Computed values

Q: What does r²SCAN give for Co₂Mn₂O₃S (C2)?
A: The cell volume per atom is 13.5 Å3/atom.

Task: estimate the GGA-PBE result for La₂HSe₂Cl (Ibam).
Answer: calculated band gap 1.40 eV

Task: estimate the GGA-PBE result for Rb₂CuFeO₄ (I4̄).
Answer: calculated density 4.36 g/cm³, E_compound − E_competing phases 39 meV per atom, E_coh 4.02 eV/atom and electronic density of states at the Fermi level N(EF) 0.35 per eV per atom

Q: What does r2SCANh give for BaZnO2 (P3121)?
A: The calculated band gap is 3.70 eV.

Q: What does r2SCAN+rVV10 give for PtSeS (Pc)?
A: The calculated density is 8.09 g/cm³, the E_compound − E_competing phases is 104 meV per atom and the E_coh is 4.31 eV/atom.

Q: What does GGA-PBE give for TlAg₅Se₃ (P4/nbm)?
A: The cell volume per atom is 22.6 Å3/atom.

Q: What does r²SCAN give for CsFe₄As₄ (Cmmm)?
A: The highest magnetic moment on any atom is 2.72 Bohr magnetons, the magnetization is 0.00 T, the magnitude of the spin polarisation of the Fermi-level density of states is 0.0 % and the magnetic energy difference ΔE = E_other − EFM (lowest-energy other order) is -234 meV per magnetic atom.

Q: What does HSE give for two-layer pseudowollastonite (CaSiO₃) (C2/c)?
A: The calculated minimum vertical gap between the valence and conduction bands is 6.58 eV.